DFT results

Formula	Symmetry	Case	Functional	Remark	Substitution energy E_sub [eV]
SrPt2In2	P-1	substitutional lead impurity at the indium site (Pb_In) (4-fold site), 1 in every 12 substituted	r²SCAN+rVV10+SOC	doubtful: it includes the strain energy of another functional's geometry	0.53